DFT results

Sc3In2N5(010) surface (space group Immm), t_film = 6.9 Å by DFT (PBEsol) -> average nearest-neighbor distance 2.229 Å, z_max − z_min of the slab's atomic positions 4.620 Å, shortest interatomic distance 2.151 Å
LiF (space group Fm-3m), (001) surface, 9.8 Å film by DFT-LDA -> average nearest-neighbor distance 1.937 Å, z_max − z_min of the slab's atomic positions 7.847 Å, shortest interatomic distance 1.916 Å
TaNb4N5(001) surface (space group I4/m), t_film = 4.3 Å by DFT (PBEsol) -> average nearest-neighbor distance 2.147 Å, z_max − z_min of the slab's atomic positions 2.493 Å, shortest interatomic distance 2.015 Å
Al4PAs2Sb(11-20) surface (space group R3m), t_film = 6.1 Å by DFT (PBE) -> average nearest-neighbor distance 2.454 Å, z_max − z_min of the slab's atomic positions 5.016 Å, shortest interatomic distance 2.338 Å
MnP-type nickel monosilicide(100) surface, t_film = 7.8 Å by DFT (PBE) -> average nearest-neighbor distance 2.285 Å, z_max − z_min of the slab's atomic positions 6.856 Å, shortest interatomic distance 2.247 Å
indium metal (In) (space group I4/mmm), (001) slab, t_film = 9.2 Å by DFT (PBE) -> average nearest-neighbor distance 3.379 Å, z_max − z_min of the slab's atomic positions 7.050 Å
tetragonal tungsten silicide(101) surface (space group I4/mmm), t_film = 9.0 Å by DFT (PBE) -> average nearest-neighbor distance 2.566 Å, z_max − z_min of the slab's atomic positions 7.764 Å, shortest interatomic distance 2.547 Å
rock salt columbium carbide(001) surface, t_film = 11.2 Å by DFT (PBE) -> average nearest-neighbor distance 2.187 Å, z_max − z_min of the slab's atomic positions 9.072 Å, shortest interatomic distance 2.104 Å
Sn3C2Ge(11-20) surface (space group P3m1), t_film = 3.8 Å by DFT (PBE) -> average nearest-neighbor distance 2.190 Å, z_max − z_min of the slab's atomic positions 3.437 Å, shortest interatomic distance 2.081 Å
orthorhombic chromium monoboride(001) surface, t_film = 7.3 Å by DFT (PBE) (remark: doubtful) -> average nearest-neighbor distance 1.940 Å, z_max − z_min of the slab's atomic positions 5.829 Å, shortest interatomic distance 1.750 Å
titanium monosilicide (TiSi), (010) slab, approximately 8 Å thick, with Zr on the outermost Ti sites by DFT (PBEsol) -> average nearest-neighbor distance 2.629 Å, height difference Δz between the highest and lowest atoms 6.887 Å, substituent–host nearest-neighbor distance in the film 2.647 Å
tetragonal moly disilicide(001) surface, t_film = 7.9 Å by DFT (PBE) -> average nearest-neighbor distance 2.537 Å, z_max − z_min of the slab's atomic positions 6.309 Å, shortest interatomic distance 2.522 Å
bismuth antimonide (BiSb) (space group P21/m), (010) slab, t_film = 6.7 Å by DFT (PBE) -> average nearest-neighbor distance 2.885 Å, z_max − z_min of the slab's atomic positions 4.418 Å, shortest interatomic distance 2.789 Å
LaNbO4 (space group I41/a), (001) surface, 8.6 Å film by DFT (PBEsol) -> average nearest-neighbor distance 1.950 Å, z_max − z_min of the slab's atomic positions 7.467 Å, shortest interatomic distance 1.823 Å
HfZrTiSnS8, sheet by DFT (PBEsol) -> average nearest-neighbor distance 2.483 Å, height difference Δz between the highest and lowest atoms 3.094 Å, lattice constant a 3.563 Å, lattice parameter b 12.42 Å, average distance between Hf and its 6 nearest neighbours 2.537 Å, average distance between Zr and its 6 nearest neighbours 2.538 Å
RuAl2(110) surface (space group I4/mmm), t_film = 13.4 Å by r2SCAN meta-GGA -> average nearest-neighbor distance 2.550 Å, z_max − z_min of the slab's atomic positions 11.11 Å, shortest interatomic distance 2.504 Å
MnFeNi(11-20) surface (space group P3m1), t_film = 4.9 Å by DFT (PBEsol) (remark: doubtful) -> average nearest-neighbor distance 2.280 Å, z_max − z_min of the slab's atomic positions 3.489 Å, shortest interatomic distance 2.245 Å
χ-WCo3(0001) surface, t_film = 4.1 Å by DFT (PBE) -> average nearest-neighbor distance 2.390 Å, z_max − z_min of the slab's atomic positions 2.034 Å, shortest interatomic distance 2.390 Å
InN, (10-10) film, about 12 Å thick, with Sc for the outermost In by DFT (PBEsol) -> average nearest-neighbor distance 2.079 Å, height difference Δz between the highest and lowest atoms 9.859 Å, substituent–host nearest-neighbor distance in the film 1.942 Å
HfZrN(100) surface (space group Pmn21), t_film = 6.6 Å by DFT (PBE) -> average nearest-neighbor distance 2.135 Å, z_max − z_min of the slab's atomic positions 4.762 Å, shortest interatomic distance 2.043 Å
In2Ga2P3Bi(010) surface (space group Cm), t_film = 8.2 Å by DFT (PBEsol) -> average nearest-neighbor distance 2.444 Å, z_max − z_min of the slab's atomic positions 7.463 Å, shortest interatomic distance 2.333 Å
In6Al (space group C2/m), (100) surface, 11.7 Å film by DFT (PBE) -> average nearest-neighbor distance 3.133 Å, z_max − z_min of the slab's atomic positions 9.757 Å, shortest interatomic distance 3.012 Å
MnTiSe3 (space group R3m), sheet, 2 layers by rev-vdW-DF2 (remark: not the ground state) -> average nearest-neighbor distance 2.536 Å, height difference Δz between the highest and lowest atoms 15.60 Å, average interlayer distance d 9.274 Å
Hf3TiS8 (space group P2/m), atomically thin sheet, 2 layers thick by r2SCAN+D3(BJ) -> average nearest-neighbor distance 2.489 Å, height difference Δz between the highest and lowest atoms 8.791 Å, average interlayer distance d 5.857 Å